First-principles data

At the B2GP-PLYP-D3(BJ)//ωB97X-D3(BJ) level, the gas-phase electron-impact dissociative ionization e + Mo(CO)3 → Mo(CO)2⁺ + CO + 2e (remark: not checked against measurements) shows a thermochemical threshold energy at 0 K of 9.89 eV. According to CCSD(T)//ωB97X-D3(BJ), the gas-phase dissociative ionization e⁻ + Mg(NHMe)2 → Mg(NHMe) + NHMe⁺ (rearranged) + 2 e⁻ (remark: not checked against measurements) has a thermochemical threshold energy at 0 K of 9.20 eV. At the B2GP-PLYP-D3(BJ)//ωB97X-D3(BJ) level, the gas-phase ion-pair formation e⁻ + NbO2Cl → NbOCl⁺ + O⁻ + e⁻ (remark: not checked against measurements) shows a thermochemical threshold energy at 0 K of 13.33 eV. According to CCSD(T)//ωB97X-D3(BJ), the EI fragmentation ZrO(OH)2 + e⁻ → [OH]⁺ + ZrO(OH) + 2e⁻ (gas phase) (remark: not checked against measurements) has a thermochemical threshold energy at 0 K of 18.19 eV. According to PBE0-D3(BJ)//ωB97X-D3(BJ), the gas-phase dissociative electron attachment e⁻ + CoCp(CO)(N2) → Co(CO)(N2) + Cp⁻ (remark: not checked against measurements; a ground state's spin is unsure) has a thermochemical threshold energy at 0 K of 1.21 eV. At the B2GP-PLYP-D3(BJ)//ωB97X-D3(BJ) level, dissociative electron attachment to gas-phase SbF4 yielding F⁻ and SbF3 (remark: not checked against measurements) shows a thermochemical threshold energy at 0 K of -1.74 eV. At the ωB97M-V//ωB97X-D3(BJ) level, the gas-phase dissociative ionization e⁻ + AlMe(OH) → Al(OH)⁺ + CH3 + 2 e⁻ (remark: not checked against measurements) shows a thermochemical threshold energy at 0 K of 10.33 eV. At the CCSD(T)//ωB97X-D3(BJ) level, dissociative electron attachment to gas-phase NbF2Cl2 yielding F⁻ and NbFCl2 (remark: not checked against measurements) shows a thermochemical threshold energy at 0 K of 2.21 eV. At the CCSD(T)//ωB97X-D3(BJ) level, the gas-phase DI channel e⁻ + SiCl(NH2)3 → 2e⁻ + Si(NH2)3⁺ + Cl (remark: not checked against measurements) shows a thermochemical threshold energy at 0 K of 10.47 eV. According to r²SCAN-D4//ωB97X-D3(BJ), the gas-phase dissociative ionization e⁻ + TiCpH → TiCp⁺ + H + 2 e⁻ (remark: not checked against measurements) has a thermochemical threshold energy at 0 K of 8.61 eV. At the r²SCAN-D4//ωB97X-D3(BJ) level, the gas-phase dissociative ionization e⁻ + SnF4(SMe2) → SnF3(SMe2) + F⁺ + 2 e⁻ (remark: not checked against measurements) shows a thermochemical threshold energy at 0 K of 22.14 eV. According to B2GP-PLYP-D3(BJ)//ωB97X-D3(BJ), the gas-phase dissociative ionization e⁻ + WF2Cl → WFCl + F⁺ + 2 e⁻ (remark: not checked against measurements; a ground state's spin is unsure) has a thermochemical threshold energy at 0 K of 22.83 eV.